First-principles data

compound	symmetry	theory	energy separation ΔE to the next valence band [eV]
tetragonal Cs₃NiH₅	P4/mbm	r2SCAN meta-GGA	0.00
Bi3Mg2Nb3O14	R-3m	r2SCAN meta-GGA	0.00